We ran r²SCAN on tetragonal Rb2CoH5 (P4/mmm, No. 123) and found that its distance to the next valence band is 0.00 eV.
We ran r2SCAN+rVV10 on C14H20Cl2N2Na2O7S2 (C2) and found that its distance to the next valence band is 0.00 eV.